Calculations on a neutral Zr interstitial in Sc6ZrSe8 in I4/mmm (30-atom cell, from the pure elements) with LDA (remark: doubtful: it includes the strain energy of another functional's geometry) yield a defect formation energy of -0.11 eV.